With PBEsol, we obtain for CsTlSnCl$_{6}$ (cesium thallium tin chloride) [F$\bar{4}$3m] a mean electron mass of 0.48 m_e. With PBE+D3(BJ), we obtain for ordered Sb$_{2}$S$_{1.5}$Te$_{1.5}$ [P1] a mean electron mass of 0.24 m_e. Calculations on a two-dimensional crystal of ordered SnS$_{0.5}$Se$_{1.5}$ [Cm] (3-layer stack) with r²SCAN+D3(BJ) (remark: doubtful) yield a mean electron mass of 0.41 m_e. Calculations on K4ZnAsP [R3m] with PBEsol yield a mean electron mass of 0.24 m_e. Calculations on a two-dimensional crystal of WTeS [C2/m] (1-layer) with PBE yield a mean electron mass of 0.62 m_e.